{"formula": "CaCuP2O7", "sg": "#14", "xc": "DFT-PBEsol", "spin moment per Cu atom [Bohr magnetons]": 0.63}